Relaxed structures from a DFT study of interstitial O at the Ga core of the Lomer edge dislocation in GaAs (F-43m)

They can include metastable forms and reference structures, such as a clean host or a free molecule. Learned potentials proposed many of the starting structures, and made any amorphous part.

The defect in the dipole's cell (As280Ga280O, charge -2), relaxed in r2SCAN:
561
Lattice="19.9079 -20.1493 -2.0116 19.9108 20.1493 1.9971 0 0 16.0337" pbc="T T T"
Ga 19.917 -18 -0.008
As 21.996 -16.556 -0.009
As 18.063 -16.488 -0.005
Ga 24.421 -12.283 -0.009
Ga 20.441 -12.237 -0.006
Ga 16.54 -12.139 -0.006
Ga 12.626 -11.979 -0.004
As 26.494 -10.884 -0.01
As 22.452 -10.801 -0.006
As 10.611 -10.67 -0.003
As 14.633 -10.675 -0.004
As 18.527 -10.749 -0.006
Ga 8.63 -6.67 -0.001
Ga 12.599 -6.67 -0.003
Ga 16.505 -6.562 -0.005
Ga 20.384 -6.477 -0.007
Ga 24.396 -6.464 -0.009
Ga 28.488 -6.394 -0.01
Ga 32.562 -6.396 -0.011
As 10.614 -5.359 -0.002
As 6.728 -5.214 0
As 14.509 -5.224 -0.003
As 18.37 -5.045 -0.007
As 22.332 -5.027 -0.008
As 26.374 -4.98 -0.007
As 34.676 -4.979 -0.014
As 30.525 -4.879 -0.01
Ga 9.419 -1.209 0.007
Ga 11.86 -1.229 0
Ga 15.749 -0.87 -0.031
Ga 5.542 -0.818 -0.004
Ga 1.525 -0.738 0
Ga 19.722 -0.745 -0.007
Ga 23.751 -0.698 -0.006
Ga 37.306 -0.695 -0.016
Ga 27.799 -0.629 -0.01
Ga 33.249 -0.627 -0.011
As 19.539 -19.402 1.997
Ga 18.292 -15.081 1.999
Ga 22.237 -15.138 1.997
As 20.323 -13.654 2
As 24.318 -13.727 2
As 16.468 -13.514 1.999
Ga 18.533 -9.356 1.999
Ga 22.464 -9.359 1.999
Ga 26.5 -9.397 1.997
Ga 10.613 -9.328 2.002
Ga 14.625 -9.329 2
As 8.603 -8.013 2.002
As 12.622 -8.013 2.001
As 16.579 -7.931 2
As 20.476 -7.899 1.998
As 24.471 -7.924 1.997
As 28.505 -7.891 1.995
Ga 10.62 -4.025 2.002
Ga 14.402 -3.861 2.002
Ga 6.851 -3.846 2.002
Ga 18.187 -3.635 1.999
Ga 22.151 -3.595 1.997
Ga 26.243 -3.519 1.998
Ga 34.81 -3.517 1.991
Ga 30.526 -3.375 1.995
As 8.804 -2.497 2.002
As 12.45 -2.517 2.002
As 5.115 -2.209 2.003
As 16.146 -2.233 2.001
As 20.07 -2.152 1.998
As 24.077 -2.12 1.999
As 36.979 -2.117 1.989
As 28.228 -2.013 1.995
As 32.823 -2.013 1.994
Ga 13.304 1.737 2
Ga 8.019 1.945 2.003
Ga 3.988 2.103 2.005
O 11.485 2.083 2
Ga 17.224 2.09 1.998
Ga 21.215 2.145 1.999
Ga 25.114 2.215 1.996
Ga 35.929 2.215 1.993
Ga 28.788 2.672 1.997
Ga 32.254 2.672 1.991
As 10.235 3.321 2.002
As 6.127 3.499 2.004
As 15.053 3.462 2
As 19.126 3.583 2
As 23.066 3.661 1.996
As 26.768 3.934 1.997
As 34.274 3.932 1.992
As 30.521 4.272 1.994
Ga 8.582 7.737 2.003
Ga 12.622 7.712 2.002
Ga 16.705 7.86 2.001
Ga 20.69 7.914 1.997
Ga 24.592 8.012 1.997
Ga 28.507 8.171 1.995
As 10.61 9.237 2.002
As 14.626 9.25 2.002
As 18.676 9.345 1.998
As 22.605 9.403 1.998
As 26.5 9.475 1.996
Ga 24.642 13.596 1.997
Ga 16.745 13.685 2
Ga 20.762 13.68 1.998
As 18.811 15.125 1.999
As 22.779 15.117 1.997
Ga 19.938 -18 4
As 22.033 -16.563 4
As 18.078 -16.489 4.003
Ga 24.422 -12.28 4.006
Ga 20.442 -12.236 4.004
Ga 16.541 -12.138 4.003
Ga 12.626 -11.979 4.005
As 26.493 -10.879 4.007
As 22.453 -10.8 4.005
As 10.612 -10.671 4.006
As 14.633 -10.675 4.005
As 18.528 -10.749 4.003
Ga 8.63 -6.669 4.006
Ga 12.599 -6.67 4.005
Ga 16.505 -6.562 4.005
Ga 20.384 -6.477 4.003
Ga 24.397 -6.464 4.002
Ga 28.488 -6.394 4
Ga 32.562 -6.396 3.998
As 10.615 -5.359 4.005
As 6.728 -5.213 4.005
As 14.509 -5.224 4.006
As 18.371 -5.045 4.006
As 22.333 -5.027 4.002
As 26.375 -4.979 4.003
As 34.676 -4.979 3.995
As 30.526 -4.879 3.999
Ga 9.419 -1.208 3.996
Ga 11.86 -1.228 4.002
Ga 15.749 -0.87 4.034
Ga 5.543 -0.817 4.011
Ga 1.525 -0.738 4.01
Ga 19.721 -0.745 4.002
Ga 23.751 -0.698 4.003
Ga 37.306 -0.695 3.994
Ga 27.799 -0.628 3.999
Ga 33.249 -0.627 3.998
As 13.601 0.449 4.048
As 7.73 0.531 4.005
As 3.661 0.695 4.011
As 17.591 0.684 4.004
As 21.61 0.745 4.005
As 25.62 0.841 4
As 35.432 0.839 3.998
As 29.278 1.335 4.001
As 31.767 1.335 3.995
Ga 6.361 4.92 4.019
Ga 14.833 4.9 4.005
Ga 18.887 5.006 4.004
Ga 22.836 5.069 4.001
Ga 26.675 5.305 4.001
Ga 34.366 5.303 3.996
Ga 30.521 5.571 3.998
As 12.642 6.205 4.007
As 8.528 6.252 4.025
As 16.794 6.406 4.005
As 20.802 6.493 4.001
As 24.661 6.636 4.002
As 28.513 6.838 3.999
As 32.529 6.837 3.998
Ga 10.614 10.743 4.008
Ga 14.633 10.742 4.006
Ga 18.673 10.791 4.002
Ga 22.606 10.798 4.002
Ga 26.511 10.821 4
As 16.664 12.221 4.003
As 24.561 12.224 4
As 12.633 12.255 4.006
As 20.663 12.254 4.002
Ga 22.974 16.532 4.001
Ga 18.998 16.558 4.003
As 21.083 18.006 4.002
Ga 10.548 4.708 4.082
As 19.546 -19.4 6.005
Ga 18.3 -15.081 6.007
Ga 22.252 -15.139 6.004
As 20.333 -13.658 6.007
As 24.34 -13.739 6.004
As 16.472 -13.515 6.007
Ga 18.533 -9.356 6.008
Ga 22.464 -9.358 6.009
Ga 26.5 -9.396 6.01
Ga 10.612 -9.328 6.01
Ga 14.625 -9.33 6.009
As 8.603 -8.011 6.01
As 12.622 -8.013 6.009
As 16.579 -7.931 6.009
As 20.476 -7.899 6.008
As 24.471 -7.923 6.009
As 28.507 -7.892 6.004
Ga 10.613 -4.025 6.009
Ga 14.392 -3.865 6.012
Ga 6.849 -3.849 6.008
Ga 18.19 -3.641 6.017
Ga 22.149 -3.593 6.005
Ga 26.242 -3.518 6.007
Ga 34.81 -3.517 5.999
Ga 30.526 -3.374 6.003
As 8.796 -2.495 5.998
As 12.443 -2.518 6.009
As 5.113 -2.211 6.012
As 16.144 -2.246 6.031
As 20.066 -2.15 6.007
As 24.075 -2.119 6.008
As 36.979 -2.117 5.998
As 28.227 -2.012 6.003
As 32.823 -2.012 6.002
Ga 8.173 1.914 6.007
Ga 13.098 1.887 6
Ga 4.041 2.101 6.013
Ga 17.198 2.092 6.003
Ga 21.203 2.147 6.007
Ga 25.11 2.216 6.004
Ga 35.938 2.216 6.001
Ga 28.788 2.673 6.006
Ga 32.257 2.671 6
As 10.622 3.089 6.004
As 6.228 3.468 6.014
As 15.011 3.465 6.011
As 19.108 3.584 6.009
As 23.059 3.661 6.005
As 26.766 3.933 6.005
As 34.279 3.931 6
As 30.523 4.272 6.002
Ga 8.578 7.741 6.03
Ga 12.632 7.713 6.012
Ga 16.707 7.86 6.009
Ga 20.691 7.914 6.006
Ga 24.592 8.012 6.006
Ga 28.508 8.171 6.003
As 10.613 9.235 6.012
As 14.63 9.253 6.011
As 18.678 9.345 6.006
As 22.606 9.403 6.006
As 26.5 9.475 6.004
Ga 24.642 13.597 6.003
Ga 16.745 13.684 6.008
Ga 20.763 13.68 6.006
As 18.811 15.125 6.008
As 22.779 15.117 6.005
Ga 19.942 -17.999 8.009
As 22.038 -16.563 8.008
As 18.081 -16.489 8.011
Ga 24.432 -12.287 8.007
Ga 20.447 -12.238 8.011
Ga 16.543 -12.139 8.011
Ga 12.627 -11.979 8.013
As 26.509 -10.895 8.006
As 18.531 -10.752 8.011
As 22.46 -10.806 8.01
As 10.612 -10.671 8.013
As 14.634 -10.676 8.012
Ga 8.629 -6.67 8.015
Ga 12.595 -6.671 8.014
Ga 16.502 -6.564 8.014
Ga 20.384 -6.477 8.014
Ga 24.394 -6.459 8.009
Ga 28.489 -6.393 8.008
Ga 32.563 -6.396 8.007
As 10.611 -5.358 8.013
As 6.726 -5.214 8.012
As 14.505 -5.227 8.015
As 18.369 -5.048 8.019
As 22.33 -5.025 8.01
As 26.374 -4.978 8.011
As 34.677 -4.979 8.003
As 30.526 -4.878 8.007
Ga 9.401 -1.233 8.011
Ga 11.837 -1.242 8.012
Ga 5.548 -0.818 8.015
Ga 15.693 -0.829 8.015
Ga 1.531 -0.737 8.018
Ga 19.704 -0.742 8.01
Ga 23.743 -0.697 8.012
Ga 37.309 -0.695 8.002
Ga 27.796 -0.628 8.007
Ga 33.251 -0.626 8.006
As 7.748 0.532 8.014
As 13.491 0.521 8.017
As 3.672 0.699 8.018
As 17.563 0.693 8.011
As 21.596 0.747 8.013
As 25.614 0.841 8.008
As 35.436 0.841 8.006
As 29.277 1.336 8.01
As 31.767 1.334 8.004
Ga 10.62 4.621 8.008
Ga 6.399 4.913 8.017
Ga 14.833 4.908 8.014
Ga 18.887 5.008 8.013
Ga 22.836 5.069 8.009
Ga 26.676 5.304 8.009
Ga 34.369 5.303 8.004
Ga 30.523 5.571 8.007
As 8.581 6.207 8.013
As 12.65 6.204 8.013
As 16.798 6.407 8.014
As 20.803 6.494 8.01
As 24.662 6.636 8.01
As 28.514 6.837 8.007
As 32.531 6.836 8.006
Ga 10.617 10.742 8.016
Ga 14.635 10.742 8.016
Ga 18.674 10.791 8.01
Ga 22.607 10.798 8.01
Ga 26.511 10.821 8.008
As 16.665 12.222 8.012
As 24.562 12.225 8.007
As 12.634 12.256 8.015
As 20.663 12.255 8.01
Ga 22.972 16.53 8.01
Ga 18.998 16.558 8.012
As 21.083 18.006 8.012
As 19.546 -19.4 10.012
Ga 18.3 -15.081 10.016
Ga 22.253 -15.14 10.012
As 20.333 -13.658 10.015
As 24.341 -13.739 10.011
As 16.472 -13.516 10.015
Ga 18.533 -9.358 10.014
Ga 22.466 -9.36 10.012
Ga 26.5 -9.396 10.003
Ga 10.611 -9.33 10.018
Ga 14.623 -9.331 10.016
As 8.602 -8.013 10.019
As 12.62 -8.014 10.017
As 16.578 -7.934 10.016
As 20.478 -7.904 10.014
As 24.471 -7.923 10.01
As 28.507 -7.892 10.01
Ga 10.614 -4.026 10.018
Ga 6.844 -3.855 10.02
Ga 14.39 -3.865 10.018
Ga 18.174 -3.626 10.016
Ga 22.144 -3.593 10.014
Ga 26.24 -3.517 10.014
Ga 34.81 -3.517 10.008
Ga 30.525 -3.374 10.011
As 8.792 -2.505 10.018
As 12.442 -2.515 10.018
As 5.116 -2.21 10.02
As 16.119 -2.221 10.017
As 20.059 -2.146 10.015
As 24.071 -2.118 10.016
As 36.98 -2.116 10.006
As 28.225 -2.012 10.011
As 32.823 -2.012 10.011
Ga 8.18 1.91 10.02
Ga 13.054 1.906 10.018
Ga 4.049 2.103 10.022
Ga 17.185 2.098 10.015
Ga 21.198 2.148 10.016
Ga 25.108 2.216 10.012
Ga 35.94 2.216 10.009
Ga 28.787 2.673 10.014
Ga 32.257 2.672 10.008
As 10.616 3.099 10.018
As 6.238 3.469 10.02
As 14.995 3.464 10.017
As 19.101 3.584 10.017
As 23.056 3.66 10.013
As 26.765 3.933 10.013
As 34.28 3.931 10.008
As 30.523 4.272 10.011
Ga 8.601 7.71 10.019
Ga 12.631 7.71 10.018
Ga 16.709 7.861 10.018
Ga 20.692 7.914 10.014
Ga 24.592 8.012 10.014
Ga 28.508 8.171 10.011
As 10.616 9.232 10.019
As 14.631 9.251 10.019
As 18.679 9.346 10.015
As 22.607 9.404 10.014
As 26.501 9.475 10.012
Ga 24.641 13.596 10.012
Ga 16.746 13.685 10.017
Ga 20.762 13.68 10.015
As 18.811 15.125 10.016
As 22.779 15.116 10.014
Ga 19.938 -18 12.017
As 22.033 -16.563 12.015
As 18.078 -16.489 12.019
Ga 24.422 -12.281 12.01
Ga 20.442 -12.237 12.018
Ga 16.54 -12.139 12.019
Ga 12.626 -11.979 12.021
As 26.493 -10.879 12.006
As 18.528 -10.75 12.018
As 22.453 -10.802 12.016
As 10.611 -10.671 12.023
As 14.632 -10.676 12.021
Ga 8.628 -6.671 12.023
Ga 12.595 -6.672 12.021
Ga 16.503 -6.564 12.02
Ga 20.385 -6.479 12.015
Ga 24.396 -6.464 12.015
Ga 28.488 -6.395 12.015
Ga 32.562 -6.397 12.014
As 10.611 -5.359 12.023
As 6.727 -5.214 12.026
As 14.506 -5.228 12.021
As 18.369 -5.048 12.013
As 22.331 -5.027 12.016
As 26.374 -4.979 12.018
As 34.676 -4.979 12.011
As 30.525 -4.88 12.015
Ga 9.401 -1.233 12.025
Ga 11.837 -1.243 12.025
Ga 5.548 -0.818 12.025
Ga 15.693 -0.828 12.019
Ga 1.531 -0.737 12.026
Ga 19.705 -0.742 12.019
Ga 23.743 -0.697 12.02
Ga 37.309 -0.695 12.01
Ga 27.796 -0.628 12.015
Ga 33.251 -0.626 12.015
As 7.748 0.532 12.026
As 13.491 0.52 12.018
As 3.672 0.698 12.025
As 17.564 0.693 12.018
As 21.596 0.747 12.02
As 25.614 0.841 12.016
As 35.436 0.841 12.013
As 29.277 1.335 12.018
As 31.767 1.334 12.012
Ga 10.62 4.621 12.027
Ga 6.399 4.913 12.023
Ga 14.833 4.908 12.02
Ga 18.887 5.008 12.021
Ga 22.836 5.069 12.017
Ga 26.676 5.305 12.017
Ga 34.369 5.303 12.012
Ga 30.523 5.571 12.015
As 8.581 6.207 12.025
As 12.651 6.204 12.024
As 16.798 6.407 12.022
As 20.803 6.494 12.018
As 24.662 6.636 12.018
As 28.514 6.837 12.016
As 32.531 6.837 12.014
Ga 10.617 10.741 12.022
Ga 14.635 10.742 12.022
Ga 18.674 10.791 12.019
Ga 22.607 10.798 12.019
Ga 26.51 10.82 12.017
As 16.665 12.222 12.02
As 24.562 12.226 12.017
As 12.634 12.255 12.022
As 20.663 12.254 12.019
Ga 22.973 16.531 12.018
Ga 18.999 16.558 12.021
As 21.085 18.007 12.019
As 19.539 -19.402 14.02
Ga 18.292 -15.081 14.024
Ga 22.236 -15.139 14.019
As 20.323 -13.654 14.022
As 24.317 -13.727 14.015
As 16.468 -13.514 14.023
Ga 18.533 -9.357 14.023
Ga 22.463 -9.359 14.021
Ga 26.5 -9.397 14.016
Ga 10.612 -9.328 14.027
Ga 14.625 -9.33 14.025
As 8.603 -8.012 14.028
As 12.621 -8.013 14.026
As 16.578 -7.932 14.025
As 20.476 -7.9 14.022
As 24.471 -7.924 14.02
As 28.505 -7.891 14.019
Ga 10.613 -4.026 14.028
Ga 14.392 -3.866 14.024
Ga 6.849 -3.849 14.031
Ga 18.19 -3.641 14.015
Ga 22.149 -3.595 14.021
Ga 26.242 -3.519 14.022
Ga 34.809 -3.517 14.016
Ga 30.526 -3.375 14.019
As 8.797 -2.495 14.038
As 12.443 -2.52 14.027
As 5.113 -2.211 14.028
As 16.143 -2.245 14.003
As 20.066 -2.15 14.021
As 24.075 -2.12 14.023
As 36.979 -2.117 14.014
As 28.227 -2.013 14.019
As 32.823 -2.013 14.018
Ga 8.172 1.913 14.033
Ga 13.097 1.887 14.035
Ga 4.041 2.1 14.03
Ga 17.199 2.092 14.027
Ga 21.203 2.147 14.025
Ga 25.11 2.216 14.021
Ga 35.938 2.216 14.018
Ga 28.787 2.673 14.022
Ga 32.257 2.671 14.016
As 10.62 3.09 14.033
As 6.228 3.468 14.026
As 15.011 3.465 14.024
As 19.108 3.585 14.026
As 23.059 3.661 14.021
As 26.766 3.934 14.021
As 34.279 3.931 14.017
As 30.523 4.272 14.019
Ga 8.578 7.74 14.009
Ga 12.632 7.712 14.026
Ga 16.707 7.86 14.027
Ga 20.691 7.914 14.022
Ga 24.592 8.012 14.022
Ga 28.507 8.171 14.02
As 10.613 9.234 14.026
As 14.63 9.253 14.027
As 18.678 9.345 14.023
As 22.606 9.404 14.023
As 26.5 9.475 14.021
Ga 24.641 13.596 14.023
Ga 16.745 13.684 14.025
Ga 20.762 13.679 14.023
As 18.811 15.124 14.024
As 22.778 15.116 14.022
As 13.601 0.448 15.987
As 7.731 0.531 16.035
As 3.661 0.695 16.033
As 17.591 0.684 16.026
As 21.61 0.745 16.028
As 25.62 0.841 16.024
As 35.433 0.84 16.021
As 29.278 1.335 16.026
As 31.766 1.334 16.02
Ga 10.547 4.709 15.956
Ga 6.36 4.92 16.022
Ga 14.834 4.9 16.029
Ga 18.887 5.006 16.031
Ga 22.836 5.069 16.026
Ga 26.675 5.305 16.026
Ga 34.365 5.303 16.021
Ga 30.521 5.571 16.023
As 12.642 6.205 16.031
As 8.527 6.252 16.014
As 16.794 6.407 16.031
As 20.803 6.494 16.026
As 24.661 6.636 16.026
As 28.513 6.838 16.024
As 32.529 6.837 16.023
Ga 10.614 10.743 16.029
Ga 14.633 10.742 16.032
Ga 18.673 10.791 16.028
Ga 22.606 10.798 16.027
Ga 26.511 10.821 16.025
As 16.664 12.221 16.029
As 24.561 12.225 16.027
As 12.633 12.255 16.031
As 20.663 12.254 16.028
Ga 22.972 16.53 16.026
Ga 18.998 16.558 16.028
As 21.083 18.006 16.027
